Simulation summary

CuAg2VTe4 in P-42m
functional: PET-OMAD-S (machine-learned potential)
remark: doubtful: the cell and its end members may not have kept one structure
mixing energy relative to Cu3VTe4 and Ag3VTe4 in the P-43m structure: -1.924 meV atom⁻¹

AgCu2Te4V in P-42m
functional: PET-OMAD-S (machine-learned potential)
remark: doubtful: the cell and its end members may not have kept one structure
mixing energy relative to Cu3VTe4 and Ag3VTe4 in the P-43m structure: -2.334 meV atom⁻¹